Simulation summary

Compound, System, Method, Smallest bonded Hf–O distance [angstrom], Longest Hf–O bond length [angstrom], Distance from surface Hf to the bonded N atom of the adsorbate [angstrom]
"OH-terminated m-HfO₂(-111) (terminal OH: 2.3 nm⁻², bridging OH: 2.3 nm⁻²)", "surface Hf atom (bonded to 6 O, and to N of the adsorbate; 1.5 Å below the adsorbate-free surface's top heavy atom; one of 2 alike) beside intact adsorbed Mo(NtBu)2(NMe2)2, areal coverage of 0.57 per square nanometer", r2SCAN+rVV10, 2.05, 2.21, 2.35